r²SCAN+rVV10 on rescaled r²SCAN geometries run on OsAl (Pm-3m), I interstitial defect (I(i)), I takes a site of Al and pushes that atom out, under 1 bar each of HI and H2, if no compound forms (remark: not checked against measurements; the lowest interstitial has a host atom off its site, which may take a high barrier to reach; the small cell strains the interstitial, raising its energy) finished: log10 of the solubility in I atoms per host atom (100 °C) = -144.1, log10 of the solubility in I atoms per host atom (400 °C) = -82.1, log10 of the solubility in I atoms per host atom (800 °C) = -53.2
r²SCAN+rVV10 on rescaled r²SCAN geometries run on ruthenium monosilicide (RuSi) (Pm-3m), I interstitial defect (I(i)), I takes a site of Si and pushes that atom out, under 1 bar each of HI and H2, if no compound forms (remark: not checked against measurements; the small cell strains the interstitial, raising its energy) finished: log10 of the solubility in I atoms per host atom (100 °C) = -173.1, log10 of the solubility in I atoms per host atom (400 °C) = -98.0, log10 of the solubility in I atoms per host atom (800 °C) = -63.0